Q: What does RPA+rSE@PBEsol//r²SCAN+rVV10 give for adsorbed AlCl3 on β-Si3N4(0001) with surface densities of 6.0 nm⁻² OH and 6.0 nm⁻² NH (coverage 0.67 per nm², intact) (remark: not checked against measurements; counts from the monomer, though the vapour can be largely dimers; the surface is metastable, as it has a lower form; a bond of the surface opens)?
A: The Ead (negative values indicate attraction to the surface) is -2.09 eV.

Task: estimate the RPBE-D3//r²SCAN+rVV10 result for EtCOOH adsorbed on bare anatase TiO2(101) (coverage 0.86 per nm², intact).
Answer: Ead (negative values indicate attraction to the surface) -1.10 eV

Q: What does ωB97M-V//r²SCAN+rVV10 give for EtOH adsorbed on Si0.5Ge0.5(100)-(2×1), with one H on each dimer atom (coverage 0.82 per nm², intact) (remark: not checked against measurements; one random arrangement of the alloy)?
A: The Ead (negative values indicate attraction to the surface) is -0.41 eV.

Task: estimate the rev-vdW-DF2//r²SCAN+rVV10 result for O adatom on the bare α-MoO3(010) surface (coverage 0.77 per nm²) (remark: not checked against measurements).
Answer: Ead (negative values indicate attraction to the surface) -2.39 eV and adsorption energy referenced to half a gas-phase O2 molecule 0.69 eV

Task: estimate the rev-vdW-DF2//r²SCAN+rVV10 result for H2O2 on fluorinated m-HfO2(-111), surface F density 18.3 × 10¹⁴ cm⁻² (coverage 0.76 per nm², intact) (remark: not checked against measurements; the surface is metastable, as it has a lower form; a bond of the surface opens).
Answer: Ead (negative values indicate attraction to the surface) -0.88 eV

Task: estimate the rev-vdW-DF2//r²SCAN+rVV10 result for MeSH adsorbed on 4H-SiC(0001), with one OH on each top Si atom (coverage 1.02 per nm², intact) (remark: not checked against measurements; an idealized termination).
Answer: Ead (negative values indicate attraction to the surface) -0.28 eV

Q: What does ωB97M-V//r²SCAN+rVV10 give for NMe3 adsorbed on bare Si(100), with buckled dimers (p(2×2)) (coverage 0.85 per nm², intact) (remark: the same calculation in r2SCAN+rVV10 missed its lab check)?
A: The Ead (negative values indicate attraction to the surface) is -2.03 eV.

Task: estimate the optB88-vdW//rev-vdW-DF2 result for Al(CH3CH(CH2)CH3)2(CH3CH(CH3)O) adsorbed on Al-terminated Al3Ti(110) (remark: the same calculation in rev-vdW-DF2 missed its lab check; some starts fell apart, so it may be short-lived).
Answer: adsorption energy, with more negative values meaning stronger binding -2.11 eV and E_form using solid Al and CH4, H2O and H2 gases as references 4.06 eV

Task: estimate the RPBE-D3//r²SCAN+rVV10 result for B2H6 adsorbed on bare α-quartz SiO2(0001), closed by siloxane bridges (coverage 0.70 per nm², intact) (remark: not checked against measurements).
Answer: Ead (negative values indicate attraction to the surface) -0.27 eV

Task: estimate the r²SCAN+rVV10 result for AlEt3 adsorbed on Ge(100)-(2×1), with one H on each dimer atom (coverage 0.78 per nm², intact) (remark: not checked against measurements; counts from the monomer, though the vapour can be largely dimers).
Answer: Ead (negative values indicate attraction to the surface) -0.73 eV

Q: What does r²SCAN+rVV10//rev-vdW-DF2 give for the H2 adsorbate on ruthenium (0001) with ethylbenzene preadsorbed at an areal density of 1.3 nm⁻² (1.59 nm² cell, PhEt: ethylbenzene) (remark: the same calculation in rev-vdW-DF2 missed its lab check on clean surfaces)?
A: The adsorption energy, with more negative values meaning stronger binding is -0.66 eV.

Q: What does r²SCAN+rVV10//rev-vdW-DF2 give for Al(acac)Cl2 adsorbed on Al-terminated θ-CuAl2(001) (acac: acetylacetonate) (remark: the same calculation in rev-vdW-DF2 missed its lab check; an adsorbate has partly split)?
A: The adsorption energy, with more negative values meaning stronger binding is -2.05 eV and the formation energy w.r.t. Al(s) + CH4(g) + H2O(g) + HCl(g) + H2(g) is -0.48 eV.

Task: estimate the rev-vdW-DF2 result for H2 adsorbed on the Rh(111) surface precovered with 7.9 × 10^14 O atoms/cm² (1.01 nm² cell) (remark: this method missed its lab check on clean surfaces).
Answer: adsorption energy, with more negative values meaning stronger binding -0.07 eV

Q: What does RPBE-D3//r²SCAN+rVV10 give for (2,4-dimethylpentadienyl)(ethylcyclopentadienyl)ruthenium adsorbed on amorphous Al2O3 with 7.2 OH per nm² (coverage 0.90 per nm², intact) (remark: not checked against measurements; one small patch, and a learned potential made the glass; the surface is metastable, as it has a lower form)?
A: The Ead (negative values indicate attraction to the surface) is -1.31 eV.

Q: What does RPBE//rev-vdW-DF2 give for Mo(C6H6)2* on Si-terminated tetragonal MoSi2(112) precovered with 15.7 Si*/nm² (1.65 nm² cell) (remark: the same calculation in rev-vdW-DF2 missed its lab check on clean surfaces; the search may have missed a lower arrangement of the layer; the layer is metastable)?
A: The adsorption energy, with more negative values meaning stronger binding is -0.10 eV and the ΔΔE_ads vs. clean surface (positive = weaker binding) is -0.25 eV.

Task: estimate the optB88-vdW//rev-vdW-DF2 result for HCl(ads) on Si-terminated WSi2(112), tetragonal phase (remark: the same calculation in rev-vdW-DF2 missed its lab check).
Answer: adsorption energy, with more negative values meaning stronger binding -0.30 eV

Task: estimate the rev-vdW-DF2 result for surface-bound Al(CH3CH(CH2)CH3)Cl2 on NiAl (110), Al/Ni-terminated (remark: this method missed its lab check).
Answer: adsorption energy, with more negative values meaning stronger binding -1.78 eV and E_form using solid Al and CH4, HCl and H2 gases as references -1.39 eV

Task: estimate the r²SCAN+rVV10 result for InCp adsorbed on fluorinated bixbyite In2O3(111), with 10.1 F per nm² (coverage 0.56 per nm², intact) (remark: not checked against measurements; one of several forms of this termination; a bond of the surface opens).
Answer: Ead (negative values indicate attraction to the surface) -1.54 eV

Task: estimate the RPBE result for GaCl on unpassivated, bare Cu(111) (coverage 1.14 per nm², intact) (remark: the same calculation in r2SCAN+rVV10 missed its lab check).
Answer: Ead (negative values indicate attraction to the surface) -0.95 eV

Q: What does r²SCAN+rVV10 give for HfBr4 on unpassivated, bare W(110) (coverage 0.88 per nm², intact) (remark: this method missed its lab check; at best metastable, as a reacted form is lower in r2SCAN+rVV10)?
A: The Ead (negative values indicate attraction to the surface) is -3.64 eV.

Q: What does r²SCAN+rVV10//rev-vdW-DF2 give for CH2CHCCH(ads) on β-Mo2N(001) (Mo/N-term.) (remark: the same calculation in rev-vdW-DF2 missed its lab check; the program warned about an electronic state)?
A: The adsorption energy, with more negative values meaning stronger binding is -3.97 eV and the ΔEf [CH4(g)/H2(g) reference] is 3.66 eV.

Q: What does r²SCAN+rVV10 give for AlCl3/TiC(100), clean surface (coverage 0.82 per nm², intact) (remark: this method missed its lab check; counts from the monomer, though the vapour can be largely dimers)?
A: The Ead (negative values indicate attraction to the surface) is -2.57 eV.

Task: estimate the rev-vdW-DF2 result for Ir(acac)(CO)2 adsorbed on Ir(111) precovered with 11.2 Al per nm² (1.61 nm² cell, acac: acetylacetonate) (remark: this method missed its lab check on clean surfaces; the surface itself rearranges; a bond is so stretched that an adsorbate may be little more than its pieces; the layer rearranges into a higher form than its reference, and a lower one may exist; it may split as it lands; the search may have missed a lower arrangement of the layer).
Answer: adsorption energy, with more negative values meaning stronger binding -3.89 eV

Q: What does ωB97M-V//r²SCAN+rVV10 give for GaMe3 adsorbed on AlN(0001), with NH2 on three in four of the top Al atoms and NH3 on the rest (coverage 1.00 per nm², intact) (remark: not checked against measurements; the slab has an unscreened polarization field)?
A: The Ead (negative values indicate attraction to the surface) is -0.84 eV.